First-principles data

- am-InGaZnO4, O atom (neighbours Ga at 1.88 Å (which has 3 O), Zn at 2.00 Å (4 O), Zn at 2.07 Å (4 O), In at 2.29 Å (6 O); 2.72 Å from the defect) at an O vacancy (charge +1; the missing O was bonded to 1 In, 1 Ga and 2 Zn; nearest metals Ga at 1.9 Å, Zn at 2.3 Å, In at 2.4 Å, Zn at 2.4 Å and In at 3.6 Å): LAK on r2SCAN geometries (remark: a learned potential made the glass; it may ionize in a larger cell; this form is never the stable one in HSE06) net s spin on the atom (in its PAW sphere) 0.010 electrons, net p spin on the atom (in its PAW sphere) 0.062 electrons